Simulation summary

formula & symmetry & system & functional & remark & result \\
\hline
NbSi2 & P6222 & Ge on Nb's site & RPBE & not checked against measurements & formation energy relative to that of Ge's most stable site (extreme Nb-rich limit, where a native defect costs no energy) 6.23 eV; formation energy relative to that of Ge's most stable site (extreme Si-rich limit, where a native defect costs no energy) 0.00 eV; formation energy relative to that of Ge's most stable site (chemical potentials midway between their two extremes) 3.08 eV \\
TiSi$_{2}$ (titanium disilicide) & Cmcm & germanium substitutional on titanium (Ge$_{Ti}$) & GGA-PBEsol & not checked against measurements & formation energy relative to that of Ge's most stable site (extreme Ti-rich limit, where a native defect costs no energy) 4.88 eV; formation energy relative to that of Ge's most stable site (extreme Si-rich limit, where a native defect costs no energy) 1.09 eV; formation energy relative to that of Ge's most stable site (chemical potentials midway between their two extremes) 2.98 eV \\
RuSi (ruthenium monosilicide) & Pm-3m & germanium substitutional on silicon (Ge$_{Si}$) & GGA-PBEsol & not checked against measurements & formation energy relative to that of Ge's most stable site (extreme Ru-rich limit, where a native defect costs no energy) 0.00 eV; formation energy relative to that of Ge's most stable site (extreme Si-rich limit, where a native defect costs no energy) 0.00 eV; formation energy relative to that of Ge's most stable site (chemical potentials midway between their two extremes) 0.00 eV \\